Computed values

Q: What does DFT-PBE give for HfVO4 (Pc, No. 7) (at the lattice parameters of HfWO4)?
A: The DOS near EF (about ±0.4 eV) is 0.300 states/eV per atom, the spin polarisation near the Fermi level is 99.63 % and the largest on-site spin moment is 1.011 μ_B.